formula & symmetry & theory & refractive indices for light polarised (across c) & refractive indices for light polarised (along c) \\
\hline
ordered BeTe$_{0.75}$Se$_{0.25}$ & P$\bar{4}$m2 & r2SCAN & 2.571 & 2.570 \\